DFT results

tetragonal Au$_4$HfMg$_3$ [#123] | r2SCAN meta-GGA | density of states within about 0.4 eV of the Fermi energy 0.435 states/eV per atom
orthorhombic PdSc$_3$O [#63], $\mathrm{Vac_{Sc}}$[0] center (15-fold site), 30-site supercell, all Δμ = 0 relative to the elemental phases | MACE-MPA-0 (machine-learned potential) | formation enthalpy 2.0 eV
tetragonal Zn$_2$Rh$_2$Ba(100) [#139], d$_{slab}$ = 9.0 Å | HSE06 hybrid DFT (remark: doubtful: it includes the strain energy of another functional's geometry) | surface energy per unit area 1.0 J m⁻²
triclinic RbSbF$_3$Br(010) [#2], d$_{slab}$ = 13.6 Å | r2SCAN meta-GGA | surface energy per unit area 0.1 J m⁻²
Hf2TiS6, neutral Ti vacancy in a sheet, 36-atom cell | r2SCAN meta-GGA (remark: doubtful: the moment doesn't fit the electron count, so bands are partly filled on this k-mesh) | total magnetization of the cell 3 μ_B | largest single-site spin moment (m$_{max}$) 0.382 μ_B
hexagonal Mg$_2$Ba$_2$Sb$_2$O [#194], $\mathrm{Vac_{Sb}}$[0] center, 42-site supercell, all Δμ = 0 relative to the elemental phases | SevenNet-l3i5 (machine-learned potential) | formation enthalpy 2.6 eV
trigonal V$_2$UO$_6$ [#162] | r2SCAN meta-GGA | average volume per atom 11 Å^3/atom
monoclinic MoV$_2$Nb$_8$(100) [#12], d$_{slab}$ = 15.1 Å | HSE06 hybrid DFT | density of states within about 0.2 eV of the Fermi energy 0.994 states/eV per atom
D024 Pt$_3$Zr(0001) [#194], d$_{slab}$ = 16.2 Å | r2SCAN+D3(BJ)+SOC | work function Φ 5.0 eV
monoclinic Zn$_2$HgMg$_2$Se$_5$ [#8], $\mathrm{O_{i}}$[0] center, supercell of 30 atoms | r2SCAN meta-GGA | largest displacement magnitude among host-lattice atoms 0.653 angstrom
monoclinic Zn$_2$Ni$_3$O$_8$ [#12], $\mathrm{S_{O}}$ center (next to 3 Ni), 12.5% S substitution | WC (remark: doubtful: the moment doesn't fit the electron count, so bands are partly filled on this k-mesh) | calculated energy gap between occupied and unoccupied states 0.000 eV
Cs3IrO4 [I4/mmm], N substituting for O, 1 in 16 | r2SCAN meta-GGA | substitutional energy 3.2 eV
orthorhombic Ir$_2$SrB$_2$ [#70], $\mathrm{Ga_{B}}$ center, substituted fraction x = 1/12 | optB88-vdW (remark: doubtful: it includes the strain energy of another functional's geometry) | substitutional energy 1.0 eV
monoclinic MgLiCl$_2$Br(100) [#11], d$_{slab}$ = 12.5 Å | AM05 | calculated E$_{gap}$ 4.9 eV
orthorhombic Al$_5$Ga$_2$BAs$_8$ [#42], $\mathrm{Vac_{As}}$[0] center (site 2 of 4), 32-site supercell, all Δμ = 0 relative to the elemental phases | r2SCAN meta-GGA | formation enthalpy 4.3 eV
Bi$_5$SbS$_3$Te$_6$, $\mathrm{Se_{Te}}$ center (site 2 of 6) in a sheet, substituted fraction x = 1/12 | HSE06 hybrid DFT | calculated widest band gap in the vicinity of the Fermi level 1.193 eV | calculated energy gap between occupied and unoccupied states 1.193 eV
monoclinic OsRb$_2$O$_2$F$_4$ [#12] | rSCAN (remark: doubtful: it includes the strain energy of another functional's geometry) | formation energy -2.2 eV per atom
triclinic CoLiSO$_4$F [#2], $\mathrm{Bi_{Co}}$ center (site 1 of 2), substituted fraction x = 1/4 | DFT-LDA | total magnetization of the cell 8 μ_B | largest single-site spin moment (m$_{max}$) 2.379 μ_B
SrCa2Zn2Si2 [R-3m], (11-20) surface, 4.2 Å film | r2SCAN meta-GGA | surface energy per unit area 0.9 J m⁻²
triclinic Re2SSeTe2 [P-1] | optB88-vdW | electron band mass 1.43 m₀
orthorhombic CrCsI$_3$ [#60], $\mathrm{Se_{I}}$ center (site 1 of 2), substituted fraction x = 1/24 | r2SCAN meta-GGA | total magnetization of the cell 31 μ_B | largest single-site spin moment (m$_{max}$) 3.807 μ_B
Au2GaTe3 [Cc] | GGA-PBEsol | density of states within about 0.4 eV of the Fermi energy 0.367 states/eV per atom
Ti2WRu [P4/mmm], (110) surface, 6.5 Å film | MACE-MPA-0 (machine-learned potential) | surface energy per unit area 2.5 J m⁻²
orthorhombic Hg$_2$ZnMgSTe$_3$ [#38] | HSE06 hybrid DFT | electron band mass 0.09 m₀